Calculated properties

With HSE12+SOC, we obtain for the (110) surface of Ca2Ta2O7 (space group C2/m) (16.3 Å film) a theoretical VBM–CBM gap of 6.14 eV. Calculations on the (100) surface of Nb8Ni (space group I4/mmm) (19.1 Å film) with r2SCAN+rVV10 yield a theoretical VBM–CBM gap of 0.00 eV. Calculations on the (11-20) surface of NaRhSe2 (space group R-3m, no. 166) (3.8-Å-thick slab) with PBEsol+DMFT yield a theoretical VBM–CBM gap of 0.00 eV. With DFT-r2SCAN, we obtain for the (10-10) surface of Zr3Ir2RhAl3 (space group P-62m, no. 189) (6.1-Å-thick slab) a theoretical VBM–CBM gap of 0.00 eV. With DFT-PBEsol, we obtain for the (010) surface of Ag4CuIn (space group Amm2, no. 38) (5.9-Å-thick slab) a theoretical VBM–CBM gap of 0.00 eV. With HISS+SOC, we obtain for the (11-20) surface of ordered Sc2CS0.5Se0.5 (space group P-6m2, no. 187) (5.2-Å-thick slab) a theoretical VBM–CBM gap of 1.42 eV. Calculations on Sb4Sc3BiSe6Te6 (space group Pm, no. 6) with rev-vdW-DF2 yield a theoretical VBM–CBM gap of 0.46 eV. Calculations on CdZn2S3 (space group Cm, no. 8) with vdW-DF3-opt1 yield a theoretical VBM–CBM gap of 1.38 eV.